Crystal & Space group & System & Method & Remark & Result \\
\hline
tetragonal HfTi$_{2}$N$_{3}$ & No. 139 & - & GGA-PBEsol & - & density of states within about 0.2 eV of the Fermi level 0.361 states/eV per atom \\
tetragonal Fe$_{3}$PtNi & No. 99 & +0.8% uniaxial strain along [001] & GGA-PBEsol & doubtful & density of states within about 0.2 eV of the Fermi level 0.803 states/eV per atom \\
tetragonal Ba$_{2}$TiNbO$_{6}$ & No. 123 & - & GGA-PBE & - & density of states within about 0.2 eV of the Fermi level 0.215 states/eV per atom \\
cubic In$_{2}$O & No. 224 & - & LAK & - & density of states within about 0.2 eV of the Fermi level 0.364 states/eV per atom \\
tetragonal SrAg$_{2}$Si$_{2}$ & No. 139 & - & GGA-PBE & - & density of states within about 0.2 eV of the Fermi level 0.298 states/eV per atom \\
hexagonal Fe$_{2}$AsI & No. 187 & on the lattice of Fe2AsBr & r2SCAN+rVV10 & - & density of states within about 0.2 eV of the Fermi level 0.951 states/eV per atom; mean Fermi velocity 2.511 10⁵ m/s; spin polarisation near the Fermi level -43.05 %; largest spin moment on one atom 2.130 μB \\
AgInTe2 & R3m & - & GGA-PBE & - & density of states within about 0.2 eV of the Fermi level 0.202 states/eV per atom; mean Fermi velocity 3.286 10⁵ m/s \\
cubic MnPtAs & No. 216 & - & r2SCAN meta-GGA & - & density of states within about 0.2 eV of the Fermi level 0.295 states/eV per atom; mean Fermi velocity 6.943 10⁵ m/s; spin polarisation near the Fermi level 51.50 %; largest spin moment on one atom 4.062 μB \\
tetragonal Na$_{2}$PdH$_{2}$ & No. 139 & - & GGA-PBEsol & - & density of states within about 0.2 eV of the Fermi level 0.083 states/eV per atom; Drude plasma energy (mean over directions) 2.503 eV; Drude plasma energy (in the basal plane) 3.018 eV; Drude plasma energy (along c) 0.761 eV; resistivity times mean free path, ρλ (mean over directions) 51.39 10⁻¹⁶ Ω m²; resistivity times mean free path, ρλ (in the basal plane) 35.36 10⁻¹⁶ Ω m² \\
tetragonal Mn$_{2}$ZnAl & No. 123 & +0.75% shear strain between [110] and [001] & GGA-PBE & - & density of states within about 0.2 eV of the Fermi level 0.691 states/eV per atom; mean Fermi velocity 3.745 10⁵ m/s; spin polarisation near the Fermi level -47.70 %; largest spin moment on one atom 2.536 μB \\
cubic EuSe & No. 225 & - & GGA-PBEsol & doubtful & density of states within about 0.2 eV of the Fermi level 0.754 states/eV per atom; spin polarisation near the Fermi level 82.20 % \\
tetragonal IrRh$_{2}$Al & No. 123 & - & GGA-PBEsol & doubtful & density of states within about 0.2 eV of the Fermi level 0.962 states/eV per atom \\
Cu2ZnSnO4 & P4mm & - & rev-vdW-DF2 & - & density of states within about 0.2 eV of the Fermi level 0.303 states/eV per atom \\
orthorhombic Mn$_{3}$AuZn$_{2}$ & No. 65 & - & RPBE & - & density of states within about 0.2 eV of the Fermi level 0.795 states/eV per atom; spin polarisation near the Fermi level -65.02 %; largest spin moment on one atom 3.339 μB \\
hexagonal WRuCo$_{6}$ & No. 187 & - & GGA-PBEsol & - & density of states within about 0.2 eV of the Fermi level 1.105 states/eV per atom; spin polarisation near the Fermi level 13.02 %; largest spin moment on one atom 0.599 μB \\
monoclinic Ga$_{2}$Al$_{2}$N$_{3}$Sb & No. 6 & - & GGA-PBEsol & - & density of states within about 0.2 eV of the Fermi level 0.106 states/eV per atom \\